DFT results

| Compound | Theory | Result |
|---|---|---|
| cyclo[C(CH2CH3)CH2CH2CH2CH2CH] adsorbed on Mo(110) | rev-vdW-DF2 | minimum adsorbate–surface H–Mo distance 1.95 Å; minimum adsorbate–surface C–Mo distance 2.22 Å; longest C-C bond length in the adsorbate 1.54 Å; maximum C–H bond distance in the adsorbate 1.18 Å |
| CH3CH(CH3)CH3 adsorbed on Mo/N-terminated β-Mo2N(001) | rev-vdW-DF2 | minimum adsorbate–surface H–Mo distance 2.16 Å; longest C-C bond length in the adsorbate 1.53 Å |